Simulation summary

Within harmonic transition-state theory on rev-vdW-DF2, the reaction Mo(PF3)6* → Mo(PF3)5* + PF3* on Mo(110) precovered with 4.6 N per nm² (1.75 nm² cell) (remark: this method missed its lab check on clean surfaces' barriers; the layer rearranges into a higher form than its reference, and a lower one may exist; an adsorbed state may be short-lived; the search may have missed a lower arrangement of the layer; only an estimate, as no saddle converged) is found to have a log10 of the backward rate constant in s⁻¹ (300 °C, per site at unit coverages) of -23.0. breakdown of CH₃OH* into CH₃* and OH* on an Ir(211) surface carrying a preadsorbed F layer of 12.8 atoms per nm² (1.09 nm² cell) was studied in harmonic transition-state theory on RPBE//rev-vdW-DF2 (remark: the layer rearranges into a higher form than its reference, and a lower one may exist; the barrier may be far too high, as the path may not begin at the reactant's lowest pose), where its log10 of the backward rate constant in s⁻¹ (300 °C, per site at unit coverages) equals 8.3. Within harmonic transition-state theory on RPBE//rev-vdW-DF2, SiH₂Cl₂* dissociation to SiHCl₂* and H* on the Ni/Si-terminated NiSi(111) surface at a preadsorbed PF₃ coverage of 2.6 nm⁻² (1.16 nm² cell) (remark: the barrier may be too high, as the path starts above the reactants' lowest state; the layer rearranges into a higher form than its reference, and a lower one may exist) is found to have a log10 of the backward rate constant in s⁻¹ (300 °C, per site at unit coverages) of -5.1 and a log10 of the reaction probability per collision from the gas (300 °C, if the layer doesn't block it) of -18.3. the reaction Ru(C2H5)Cp(CO)* → Ru(C2H5)(CO)* + (Cp)* on Ru(10-11) was studied in harmonic transition-state theory on r2SCAN+rVV10//rev-vdW-DF2 (remark: the same calculation in rev-vdW-DF2 missed its lab check on barriers; only an estimate, as no saddle converged), where its log10 of the backward rate constant in s⁻¹ (300 °C, per site at unit coverages) equals 7.6.